formula	system	functional	remark	decadic logarithm of the kinetic constant for passing over the barrier, k in s⁻¹, at 400 °C	decadic logarithm of the kinetic constant for passing over the barrier, k in s⁻¹, at 600 °C	decadic logarithm of the kinetic constant for passing over the barrier, k in s⁻¹, at 800 °C	decadic logarithm of the kinetic constant for passing over the barrier, k in s⁻¹, at 1000 °C
H-passivated Si(001)-(2×1)	reaction H* + H* → H2(g) (recombinative desorption) at the two atoms of one dimer (Si-H and Si-H), surface cell area 2.36 nm²	transition-state theory on HSE06-D3(BJ)//r2SCAN+rVV10 with a CCSD(T) cluster correction	r2SCAN+rVV10 missed its lab check on barriers	-7.7	-2.8	0.2	2.3